The (110) surface of ScHfAu4 in P4/mmm (9.9 Å film) was studied in GGA-PBEsol (remark: doubtful: the k-mesh, or the interpolation on it, may be too coarse), where its density of states within about 0.2 eV of the Fermi level equals 0.568 states/eV per atom.
The (100) facet of MgZr2As2 in P4/mbm (14.6 Å film) was studied in SG4, where its density of states within about 0.2 eV of the Fermi level equals 0.797 states/eV per atom.
The (100) surface of Cu2ZnAl2 in Pmmn (6.1 Å film) was studied in r²SCAN+rVV10, where its density of states within about 0.2 eV of the Fermi level equals 0.338 states/eV per atom.
The (11-20) surface of Hf2CSe in R3m (5.1 Å film) was studied in GGA-PBEsol, where its density of states within about 0.2 eV of the Fermi level equals 0.540 states/eV per atom.
Within WC, the (11-20) surface of Hf2AsP in P63/mmc (9.2 Å film) is found to have a density of states within about 0.2 eV of the Fermi level of 0.463 states/eV per atom.
The (100) surface of Ag5Cu2 in C2/m (14.2 Å film) was studied in r²SCAN, where its density of states within about 0.2 eV of the Fermi level equals 0.284 states/eV per atom.
A slab cut parallel to the (010) plane of TaW2Mo (about 11 Å thick (on the ordered crystal's own axes), with Ru for the outermost Mo) was studied in GGA-PBEsol, where its density of states within about 0.2 eV of the Fermi level equals 0.627 states/eV per atom.
The (101) facet of CaNi2Cu4 in I4/mmm (7.6 Å film) was studied in r²SCAN+rVV10, where its density of states within about 0.2 eV of the Fermi level equals 0.573 states/eV per atom.